Within r²SCAN + spin-orbit coupling, free carriers (electrons) in CsAlSiO4 (Pna2_1, no. 33) is found to have an absolute Seebeck coefficient S(T = 300 K) at doping level N = 1e+18 cm⁻³ of -386 uV/K, an absolute Seebeck coefficient S(T = 300 K) at doping level N = 1e+19 cm⁻³ of -197 uV/K and an absolute Seebeck coefficient S(T = 300 K) at doping level N = 1e+20 cm⁻³ of -60 uV/K.